- ferroelectric orthorhombic ZrO$_{2}$, -0.5% equibiaxial strain in (001): DFT (PBEsol) lowest optical phonon frequency at Γ (imaginary shown as negative) 125.0 1/cm
- Ba$_{2}$SnZrO$_{6}$ (P4/mmm): MACE-MPA-0 (machine-learned potential) lowest optical phonon frequency at Γ (imaginary shown as negative) 79.59 1/cm
- Cd2ZnSe2Te (Immm): PET-OMat-S (machine-learned potential) lowest optical phonon frequency at Γ (imaginary shown as negative) -35.27 1/cm
- SbGaPAs (R3m): PET-MAD-S 1.6 (machine-learned potential) lowest optical phonon frequency at Γ (imaginary shown as negative) 48.38 1/cm
- Co$_{3}$Ag$_{3}$In$_{2}$Bi$_{2}$ (Pmm2): PET-OMat-S (machine-learned potential) lowest optical phonon frequency at Γ (imaginary shown as negative) -30.15 1/cm
- LiBr, 2D slab, under an in-plane biaxial strain of +3.2%: LAK lowest optical phonon frequency at Γ (imaginary shown as negative) 82.34 1/cm
- BaSi (Cmcm): DFT (PBEsol) lowest optical phonon frequency at Γ (imaginary shown as negative) 74.09 1/cm
- CSi$_{3}$ (Pmn2$_{1}$): SevenNet-0 (machine-learned potential) (remark: doubtful: it relaxed to a cell whose proportions differ from the given one's by over 8%) lowest optical phonon frequency at Γ (imaginary shown as negative) 137.7 1/cm